DFT results

According to LDA, a freestanding sheet of Cd$_2$AsI (parallel-stacked bilayer, I on top of As) (remark: doubtful) has a WF of 4.52 eV.